Calculated properties

compound, case, theory, theoretical maximum bandgap in the neighbourhood of the Fermi energy [eV], theoretical occupied-unoccupied gap [eV]
Hf3 S4 Se2, "Br substituting for S (BrS) (site 3 of 4) in a sheet, 1 of 12 replaced", PBE, 1.016, 0.000